Task: estimate the PET-OMAD-S (machine-learned potential) result for cubic SnInSc6C2 (space group Fm-3m, #225).
Answer: aggregate shear-wave velocity V_S 4.216 km/s and Debye characteristic temperature from elastic data 526.0 K

Task: estimate the LDA result for tetragonal AlGa2P2As (space group I-4m2, #119).
Answer: aggregate shear-wave velocity V_S 3.453 km/s and Debye characteristic temperature from elastic data 415.7 K

Task: estimate the PBEsol result for rutile GeO2 ((001) in-plane biaxial strain of +1.5%).
Answer: aggregate shear-wave velocity V_S 4.578 km/s and Debye characteristic temperature from elastic data 711.1 K
As measured, unstrained GeO2 (rutile, P42/mnm) has a transverse speed of sound of 4.85 km/s (polycrystal) and a Debye temperature of 773.3 K (293 K, from elastic constants, Hill average of single-crystal elastic constants, ultrasonic pulse).

Q: What does PBEsol give for rhombohedral GaBP2 (space group R3m, #160) (under +3.6% shear between [0001] and [1-100])?
A: The aggregate shear-wave velocity V_S is 4.532 km/s and the Debye characteristic temperature from elastic data is 597.1 K.

Task: estimate the PET-OMAD-S (machine-learned potential) result for cubic Be4SeS3 (space group P-43m, #215).
Answer: aggregate shear-wave velocity V_S 4.489 km/s and Debye characteristic temperature from elastic data 602.1 K

Q: What does PET-OMAD-S (machine-learned potential) give for cubic Al4RhIr3 (space group Im-3m, #229)?
A: The aggregate shear-wave velocity V_S is 2.999 km/s and the Debye characteristic temperature from elastic data is 420.2 K.

Q: What does PBEsol give for hexagonal ZnS (uniaxial strain ∥ [0001]: -0.5%)?
A: The aggregate shear-wave velocity V_S is 2.825 km/s and the Debye characteristic temperature from elastic data is 352.1 K.
Experimentally, unstrained ZnS (sphalerite, F-43m) has a transverse speed of sound of 2.56 km/s. Experimentally, unstrained ZnS (zincblende, F-43m) has a Debye temperature of 315 K.

Task: estimate the PET-OMAD-S (machine-learned potential) result for cubic Cd3CaO4 (space group Pm-3m, #221).
Answer: aggregate shear-wave velocity V_S 2.861 km/s and Debye characteristic temperature from elastic data 404.2 K

Task: estimate the PET-OMAD-S (machine-learned potential) result for YScTa2O8 (space group P2).
Answer: aggregate shear-wave velocity V_S 2.532 km/s and Debye characteristic temperature from elastic data 369.2 K

Q: What does PET-OMAD-S (machine-learned potential) give for cubic LiNa7Se4 (space group P-43m, #215)?
A: The aggregate shear-wave velocity V_S is 2.279 km/s and the Debye characteristic temperature from elastic data is 258.1 K.

Task: estimate the PET-OMAD-S (machine-learned potential) result for cubic Li8Te3S (space group Pm-3m, #221).
Answer: aggregate shear-wave velocity V_S 2.454 km/s and Debye characteristic temperature from elastic data 296.0 K

Q: What does PET-OMAD-S (machine-learned potential) give for cubic GaAl3Au2 (space group Pn-3m, #224)?
A: The aggregate shear-wave velocity V_S is 1.859 km/s and the Debye characteristic temperature from elastic data is 237.2 K.